DFT results

Ru4NiGe5 (C2/m)
functional: HSE06 hybrid DFT
V/N: 13 Å^3/atom

monoclinic Rb$_2$PtTe$_2$ (C2/m, no. 12)
functional: DD-PBE0
calculated largest spacing between adjacent energy levels near the Fermi level: 1.933 eV
calculated gap between the highest occupied and lowest unoccupied levels: 1.933 eV